- Lu₈O₈H₅F₃ (R3m): HSE mass density 9.050 g/cm^3, ⟨d_NN⟩ 2.237 Å, lattice parameter a 7.413 Å, c-axis lattice parameter 18.39 Å, mean nearest-neighbour (NN) distance of fluorine for a coordination number of 10 2.499 Å, mean nearest-neighbour (NN) distance of hydrogen for a coordination number of 10 2.481 Å
- ScInCS (P2/m): r²SCAN mass density 5.252 g/cm^3, ⟨d_NN⟩ 2.416 Å, mean nearest-neighbour (NN) distance of scandium for a coordination number of 6 2.539 Å, mean nearest-neighbour (NN) distance of indium for a coordination number of 6 2.541 Å
- ordered FrBr₀.₂Cl₀.₂I₀.₆ (Cm): HSE mass density 4.687 g/cm^3, ⟨d_NN⟩ 3.770 Å, lattice parameter a 18.03 Å, b-axis lattice constant 5.458 Å, c-axis lattice parameter 13.33 Å, β (conventional cell) 119.5 deg
- Pb2HgSnTe3Se (Pm): r²SCAN mass density 7.513 g/cm^3, ⟨d_NN⟩ 2.890 Å, lattice parameter a 7.720 Å, b-axis lattice constant 4.541 Å, c-axis lattice parameter 7.758 Å, β (conventional cell) 103.7 deg